r2SCAN on HSE06 geometries predicts that a vacancy–Si defect pair (Vac_Al–Si_Al) in α-aluminium oxide (charge +1, spin 3/2, about C3 symmetry, nucleus: Al with 6 O at 1.85 to 1.96 Å, 4.0 Å from the atom with the most spin, mean of 3 alike) (remark: the ground state is unsure) has a ²⁷Al CQ of 3.05 MHz and an integrated spin magnetization in the atom's Voronoi volume of 0.006 electrons.

HSE06 predicts that a native Al interstitial (Al_i) in 2H-aluminium nitride (charge +2, spin 1/2, about C3v symmetry, nucleus: Al with 4 N at 1.83 to 2.21 Å and 1 Al at 2.41 Å, 2.41 Å from the atom with the most spin, mean of 3 alike) (remark: this charge is never the stable one) has a ²⁷Al CQ of 18.3 MHz, a η_EFG of 0.48, an integrated spin magnetization in the atom's Voronoi volume of 0.044 electrons, a spin-up minus spin-down s occupation in the atom's PAW sphere of -0.002 electrons, a local p-channel spin population (PAW-sphere projection) of 0.005 electrons and a d-orbital spin population in the atom's PAW sphere of 0.012 electrons.

DD-PBE0 on HSE06 geometries gives a Cr–Al defect pair (Cr_i–Al_Si) in diamond cubic elemental silicon (charge +1, spin 2, about Cs symmetry, nucleus: Al with 4 Si at 2.36 to 2.55 Å and 1 Cr at 2.48 Å, part of the defect, 2.48 Å from the atom with the most spin) a ²⁷Al CQ of -17.1 MHz and an integrated spin magnetization in the atom's Voronoi volume of 0.010 electrons.

PBEsol on HSE06 geometries predicts that Al on Si's site next to interstitial F in α-quartz SiO2 [P3221] (charge +1, spin 1/2, about C1 symmetry, nucleus: Al with 4 O at 1.66 to 1.86 Å, part of the defect, 1.74 Å from the atom with the most spin) (remark: a lower, rearranged state exists; HSE06, which gave the structure, may spread the hole too far) has a ²⁷Al CQ of -17.5 MHz and an integrated spin magnetization in the atom's Voronoi volume of -0.006 electrons.